First-principles data

## Zr3Ti3Te4 (Amm2)
HSE06+D3(BJ) results
bulk modulus B: 77 GPa

## BaCu2Sn (R-3m)
PBEsol results
bulk modulus B: 53 GPa

## HfVSi2O7 (No. 5)
HISS results
bulk modulus B: 171 GPa

## TaWV4 (No. 65)
PBEsol results
bulk modulus B: 216 GPa

## BaSr2Ca3 (No. 123)
PET-MAD-S 1.6 (machine-learned potential) results
bulk modulus B: 13 GPa

## Ga3Al3P2Sb4 (No. 156)
PBEsol results
bulk modulus B: 59 GPa

## Ba3FeBi2O9 (No. 164)
HSE06 results
bulk modulus B: 135 GPa

## Mg2SnGeN4 (I-4)
PBEsol results
bulk modulus B: 141 GPa

## Ga3BP4 (Amm2)
PET-MAD-S 1.6 (machine-learned potential) results
bulk modulus B: 93 GPa

## pyrite-type RuS2, P = 9 GPa
PBEsol results
bulk modulus B: 240 GPa

## Ca2GeAl (No. 63)
PET-OMAD-S (machine-learned potential) results
bulk modulus B: 47 GPa

## Ca2IrZnC (No. 123)
HSE06 results
bulk modulus B: 79 GPa